Simulation summary

orthorhombic caustic potash (Cmc2_1) / r2SCAN+rVV10 / density: 2.35 g/cm^3 / signed distance to the hull of all other phases (positive above): -185 meV atom⁻¹ / cohesive energy: 3.52 eV atom⁻¹ [lab value: KOH (P21/m): density 2.1 g/cm³ (specific gravity), cohesive energy 980.82 kJ/mol (298 K)]